{"compound": "cubic yttria", "system": "complex of the Y vacancy and the O vacancy, charge -3, on the Y site with 6 O at 2.28 Å", "method": "DFT-r2SCAN", "remark": "such values missed their lab check, which had only other elements", "initial-state EB(defective) − EB(pristine) for Y 3d, averaged over 2 atoms 2.8 Å from the defect center [eV]": -0.90, "Y 3d initial-state CLS (binding-energy scale, perfect-crystal reference) of one atom at a distance of 3.1 Å from the defect centre [eV]": -0.57, "Y 3d initial-state CLS (binding-energy scale, perfect-crystal reference) of one atom at a distance of 3.5 Å from the defect centre [eV]": -1.00, "Y 3d initial-state CLS (binding-energy scale, perfect-crystal reference) of one atom at a distance of 3.7 Å from the defect centre [eV]": -0.98, "initial-state EB(defective) − EB(pristine) for Y 3d, averaged over 2 atoms 4.4 Å from the defect center [eV]": -1.02}